DFT results

The (110) surface of tetragonal YAlSi in I41md (d_slab = 5.7 Å) was studied in r2SCAN+SOC, where its work function φ equals 3.85 eV.

Within LDA, a sheet of TaMoS4 in Pc (2 layers) is found to have a work function φ of 6.24 eV.

The (110) surface of orthorhombic Mg3ZrPt2 in Pmc21 (d_slab = 3.7 Å) was studied in r2SCAN, where its work function φ equals 3.83 eV.

Within BLYP, the (001) surface of monoclinic Pd3PtGe2 in C2/c (d_slab = 3.8 Å) is found to have a work function φ of 4.32 eV.